Simulation summary

zinc-blende aluminum phosphide (#216), Ge substitutional on Al, in the q = +1 charge state by r²SCAN -> Ge–P interatomic distance (4 closest P neighbours) 2.36 angstrom, harmonic germanium–phosphorus stretch constant for the 4 closest phosphorus atoms 6.8 eV/Å²
GaP (gallium phosphide), Ge substitutional on Ga, in the q = +1 charge state by r²SCAN -> Ge–P interatomic distance (4 closest P neighbours) 2.35 angstrom, harmonic germanium–phosphorus stretch constant for the 4 closest phosphorus atoms 7.0 eV/Å²